Simulation summary

When In0.0625Al0.9375As0.8125P0.1875/GaAs on GaAs(001) is calculated with HSE06 with spin–orbit coupling, the electron barrier from the first layer into the second is -0.069 eV, the hole barrier from the first layer into the second is -0.612 eV, the calculated first layer's gap is 1.985 eV and the calculated second layer's gap is 1.304 eV.
When the amorphous SiO2/largely crystalline HfO2 stack with an Cs–Te oxide layer, 50% Cs and 50% Te is calculated with r2SCAN (remark: a learned potential made the glass), the threshold shift is -1.445 V, the added thickness is 3.828 Å and the energy per cation from its crystalline oxide is -1.342 eV.
When amorphous Sc0.7Sr0.3O1.35 on GaN is calculated with dielectric-dependent PBE0 (remark: a learned potential made the glass), the calculated insulator gap is 5.523 eV.
When Hf3Rh5 on SiGe(001) is calculated with r²SCAN with HSE06 band edges (remark: this method failed its lab check), the electron barrier is 0.69 eV and the hole barrier is 0.34 eV.